Calculated properties

Crystal & Space group & Method & Formation enthalpy [eV/atom] \\
\hline
Ga$_{2}$Ru$_{2}$Sr & I4/mmm & r²SCAN & -0.24 \\
Cd2Mn2SeTe3 & P3m1 & GGA-PBEsol & -0.16 \\